Calculated properties

| Compound | Symmetry | Case | Functional | Remark | Result |
|---|---|---|---|---|---|
| c-silicon | - | substitutional Zr (Zr_Si), charge 0, atom: Si with 3 Si at 2.31 to 2.40 Å and 1 Zr at 2.55 Å, 2.5 Å from the defect | PBEsol ΔSCF on r2SCAN geometries | such values missed their lab check; one k-point can split like atoms by about 0.3 eV; the frozen core may make Si's shifts 10 to 20% too large | Si 2p binding energy shift with respect to the pristine bulk -0.62 eV |
| beta-gallium oxide | C2/m | O vacancy, neutral defect on the three-coordinate oxygen site (two bonds to tetrahedral gallium), at 1×10²⁰ cm⁻³, orientationally averaged | PBEsol (partly with r2SCAN force constants) + T-matrix and Boltzmann transport | the same calculation in r2SCAN missed its lab check; probably a little high, from the phonon mesh; a lower structure may have been missed; this charge state may not be the stable one | κ_L reduction at 300 K 11 %; increase in thermal resistivity at 300 K 7.1 m K/kW |
| 3C-SiC | F-43m | Li on C's site, charge +3, Li relaxed off the site, like an interstitial beside a vacancy, no free-carrier scattering, 1e20 defects/cm³ | HSE06 (partly with r2SCAN force constants) + T-matrix and Boltzmann transport | the same calculation in r2SCAN missed its lab check on dopants that give free carriers; the defect's scattering is probably a little low; may not be converged in the phonon mesh; from a small supercell, whose images affect the defect strongly | phonon thermal conductivity k_ph at 300 K for a Casimir length of 20 nm 28.3 W/m-K; phonon thermal conductivity k_ph at 300 K for a Casimir length of 100 nm 57.3 W/m-K; phonon thermal conductivity k_ph at 300 K for a Casimir length of 1000 nm 93.6 W/m-K |
| unsupported 8-cation-layer (011) slab cleaved from ferroelectric o-Hf0.5Zr0.5O2 (Pca21) | - | polar axis c, Hf and Zr in alternate planes, at +1.5% biaxial strain, with 1 × (OH⁻ added on the positive face and H⁺ added on the negative face) per 39 Å² cell | r2SCAN+rVV10 | not checked against measurements | mean Bader charge of the cations in cation layer 7 from the face the polarization points toward 2.68 e; mean Bader charge of the cations in cation layer 8 from the face the polarization points toward 2.61 e |
| amorphous InGaZnO_x (In/Ga/Zn molar ratio 2/1/1) | - | O atom (bonded to 2 In and 1 Ga; to 3 In and 1 Ga without the defect; 3.45 Å from the defect) at interstitial H (charge +1; as a hydroxyl; nearest metals Ga at 2.3 Å, Zn at 2.5 Å, In at 2.7 Å, Ga at 2.7 Å and Zn at 2.8 Å) | DFT (r2SCAN) | not checked against measurements; a learned potential made the glass; without the cell's charged background, about 0.2 eV higher per unit of positive charge; with the core hole its sign may differ | O 1s binding energy shift in the initial-state approximation, relative to the O mean in the pristine film 0.10 eV; initial-state O 1s core-level shift (CLS) from the same atom's binding energy in the pristine structure 0.06 eV |
| Os | P63/mmc | free-standing 1.9 nm thick (10-10) film, 16 atomic layers, both faces Os-terminated and cut 0.79 Å above the next layer | RPBE on rescaled r2SCAN geometries | functionals differ widely on its moments | density of states at the Fermi level 0.848 states/(eV atom) |
| wurtzite-structure Al0.67Sc0.33N containing 8.33 at.% magnesium and 8.33 at.% hafnium relative to total cations | - | no applied stress, one SQS realization with cell contents Al24Sc16Hf4Mg4N48 | hybrid DFT (HSE06) | this method missed its lab check | calculated band gap E_g (counting any defect levels) 3.58 eV |
| amorphous InGaZnO4 | - | O atom (neighbours Ga at 1.89 Å (which has 4 O), Zn at 2.00 Å (4 O), Zn at 2.12 Å (4 O), Zn at 2.13 Å (4 O); 2.41 Å from the defect) at an O vacancy (charge 0; the missing O was bonded to 1 In and 3 Zn; nearest metals In at 1.5 Å, Zn at 2.0 Å, Zn at 2.1 Å, Zn at 2.2 Å and Ga at 3.9 Å), 1 eV broadening, energy scale calibrated to ZnO's measured peak | LAK with a full core hole on r2SCAN geometries | not checked against measurements; a learned potential made the glass | absolute height of the 1st of 2 peaks in the oxygen K-edge absorption spectrum 1.38 Mb; X-ray absorption cross-section σ at the 2nd of 2 O K-edge peaks 0.44 Mb |